Simulation summary

When Sr,Nb co-doped antipolar orthorhombic Pbca HfO2 with 6.25% Sr and 12.5% Nb on the cation sites (zero external stress, random alloy modelled by one Hf26Nb4Sr2O64 SQS) is calculated with r2SCAN+rVV10, the effective coordination number of oxygen is 3.3 and the mean bond length around O is 2.121 Å.
When a surface Si atom (bonded to 3 N, and to C of the adsorbate; 0.2 Å below the adsorbate-free surface's top heavy atom) beside intact adsorbed Ru(EtCp)2 on bare (0001)-oriented β-Si3N4 surface (θ = 0.67 nm⁻²) is calculated with r2SCAN on r2SCAN+rVV10 geometries (remark: the surface is metastable, as it has a lower form; partly dissociated, with a bond stretched by over 18%), the ground-state QTAIM charge of Si is 2.98 e and the final-state partial charge on Si from Bader analysis, including the charge of the core hole is 2.63 e.
We ran PBEsol on HSE06 geometries on Mo in an interstitial position (Mo_i) in corundum (Al2O3) (charge +1, spin 1/2, about Ci symmetry, nucleus: O with 4 Al at 1.87 to 2.17 Å and 1 Mo at 2.12 Å, 2.12 Å from the atom with the most spin, mean of 2 alike) and found that its isotropic hyperfine parameter a for ¹⁷O is -0.29 MHz, its electron–nuclear dipolar coupling constant T for ¹⁷O (A∥ = A_iso + 2T) is -5.88 MHz, its quadrupolar coupling constant χ of oxygen-17 is -1.22 MHz and its ∫(ρ↑ − ρ↓) dV over the atom's Voronoi cell is 0.048 electrons.
We ran r2SCAN+rVV10 on an isolated slab with 6 metal-atom layers built from bulk P42/nmc HfO2 in the (101) orientation (indexed on a 3.6 × 3.6 × 5.2 Å cell, with 2 H2O taken up on each face, doped with 1 Si for Hf per 45 Å² cell, dopants in the outermost cation layer at the face with the lower vacuum level before doping) (remark: not checked against measurements; includes the doped film's leaving its phase) and found that its average effective coordination number of Si is 4.0, its mean Si bond distance is 1.670 Å, its avg. Si partial charge (Bader) is 3.21 e and its avg. bond-vector change (far from dopants) is 0.22 Å.
When the reaction SiI2N(C(CH3)(NCH(CH3)2))(CH(CH3)2)* → iPr-amd* + SiI2* on Co/Si-terminated CoSi2(110) (iPr-amd: N,N'-diisopropylacetamidinate) is calculated with harmonic transition-state theory on RPBE//rev-vdW-DF2 (remark: an adsorbate has partly split; further bonds break past the saddle), the log10(k_rev/s⁻¹) at 300 °C, per site at unit coverages is -1.5.
When a single P adatom on one-layer MoSe2 is calculated with rev-vdW-DF2 (remark: the same calculation in r2SCAN+rVV10 missed its lab check on barriers), the hopping barrier along the easiest diffusion direction is 0.355 eV.
We ran r2SCAN on a Ga atom (bonded to 4 O; 3.05 Å from the defect) at an O vacancy with one H 4.3 Å away (charge +1; as H on metal; the missing O was bonded to 3 Ga and 1 Zn; the metals nearest to the vacant site are Ga at 2.1 Å, Zn at 2.2 Å, Ga at 2.4 Å, Ga at 2.5 Å and Ga at 3.1 Å) in low-density amorphous structure of InGaZnO4 at 5.53 grams per cubic centimetre (remark: not checked against measurements; a learned potential made the glass; the structure isn't a minimum in HSE06; without the cell's charged background, about 0.2 eV higher per unit of positive charge; with the core hole its sign may differ) and found that its Ga 1s binding energy shift without final-state effects, relative to the Ga average in the defect-free film is 0.28 eV and its initial-state Ga 1s core-level shift (CLS) from the same atom's binding energy in the pristine structure is 0.15 eV.
We ran PW6B95-D3(BJ)//ωB97X-D3(BJ) on the reactant-side complex (gas-phase ligand exchange, HfF4 + In(CH3)3 → Hf(CH3)F3 + In(CH3)2F) (spin-zero state) (remark: not checked against measurements) and found that its enthalpy change from the free reactants at 298 K is -41.1 kJ mol⁻¹.
We ran HSE06 ΔSCF on r2SCAN+rVV10 geometries on a surface O atom (bonded to H, and to Si of the adsorbate; donating an H bond to O; 0.2 Å above the adsorbate-free surface's top heavy atom) beside reacted SiHCl3 (split into Cl3HOSi (with OH from the slab, with no bond to the surface) and H (on Ge)) on OH- and H-passivated Ge(100)-2×1 (one of each per dimer, OH lining one side of the row and H the other) (θ = 0.78 nm⁻²) (remark: its lab check passed, but had no case like this; other products may be lower) and found that its O 1s binding energy (referenced to the vacuum level of the adsorbate-free surface, calibrated to one measured line) is 536.93 eV.
When the band of the antisymmetric deformation of CH3 bonded to Si (6 modes per cell) at the reacting site after the step O-H* + SiMe3(NMe2) → O-SiMe3* + HNMe2 on AlN(10-10), with one OH on each top Al and one H on each top N (0.9 nm² cell) is calculated with r2SCAN+rVV10 (remark: not checked against measurements; the product may have lower forms), the out-of-plane IR intensity per cell is 4.9 km/mol.
When Cr on Zn's site in MgZnSe2 in P-4m2 (an ordered alloy) is calculated with r2SCAN+rVV10, the local magnetic moment on the Cr atom in charge state 0, within its PAW sphere is 3.37 μ_B and the local magnetic moment on the Cr atom in charge state -1, within its PAW sphere is 3.75 μ_B.
We ran r2SCAN on an Ag atom occupying a Ni lattice site (Ag_Ni) in trigonal Al3Ni2 in P-3m1, No. 164 (remark: not checked against measurements) and found that its defect formation energy of dissolved Ag, chemical potentials fixed by bulk Ag and bulk Ni is 1.78 eV.